Formula; Symmetry; System; Functional; Result
IrCoGe2; P4/mmm; (110) surface, 8.2 Å film; GGA-PBEsol; surface energy 0.84 J/m²
(0 0 1) LaRh4Sn6 surface; #121; 14.4 Å slab; rVV10; density of states within about 0.2 eV of the Fermi level 0.564 states/eV per atom
Cu8Al; -; (100) film, about 8 Å thick ({110} on the underlying cubic axes); r²SCAN; work function 4.48 eV
Al3Pd4Ti; #166; substitutional Ge on the Al site (site 1 of 2), 1 out of 12; r²SCAN; "lattice constant a 4.357 Å; lattice constant c 21.46 Å; mean distance from the doped site to its 8 nearest neighbours 2.728 Å; change in volume per atom 0.701 %"
AgAu2Zn; #123; neutral interstitial N, supercell size: 32 atoms; GGA-PBEsol; density of states within about 0.4 eV of the Fermi level 0.241 states/eV per atom
ThSb; -; (110) film, about 11 Å thick; HSE; theoretical band gap 0.00 eV
Ba2CaO6Ta; #12; -; HISS; theoretical band gap 0.00 eV
Ba2BiI; #166; substitutional Ca on the Ba site, 1 out of 14; r2SCAN+SOC; "theoretical widest gap near the Fermi level 0.792 eV; theoretical gap between filled and empty levels 0.792 eV"